DFT results

SnSi3CGe3 in Amm2; HSE; mean density of states in a window of roughly ±0.2 eV centred on E_F: 0.199 states/eV per atom
gamma′-Ni3Al in Pm-3m; MACE-MPA-0 (machine-learned potential) (remark: without LO-TO splitting); highest Γ-point phonon frequency: 302 cm⁻¹
BaCo2F6 in P-31m, +2.4% uniaxial strain along [11-20], other dimensions held; MACE-MPA-0 (machine-learned potential) (remark: without LO-TO splitting); highest Γ-point phonon frequency: 397 cm⁻¹
ordered ThSi0.25Ge0.75Se in C2/m; r²SCAN (remark: doubtful: the cell and its end members may not have kept one structure); formation energy referenced to the I4/mmm phases of ThSiSe and ThGeSe: 1.539 meV/atom
AlPSiS in P3m1; optB88-vdW; cell volume per atom: 21.5 Å3/atom
Lu2 Se1 Si1 in R-3m; r²SCAN; basal-plane ρ_e-ph at 300 K: 25.49 μΩ·cm; c-axis ρ_e-ph at 300 K: 32.89 μΩ·cm; electron-phonon coupling constant λ: 0.136; electron MFP at 300 K: 19.85 nm
Ni2 Sn3 in P-3m1; r²SCAN; lowest zone-center optical phonon frequency (negative if imaginary): 68.63 cm⁻¹
As1 Cu1 Pd5 in P4/mmm; GGA-PBEsol; lowest zone-center optical phonon frequency (negative if imaginary): 89.93 cm⁻¹; basal-plane ρ_e-ph at 300 K: 9.302 μΩ·cm; c-axis ρ_e-ph at 300 K: 8.579 μΩ·cm; electron-phonon coupling constant λ: 0.205; electron MFP at 300 K: 13.55 nm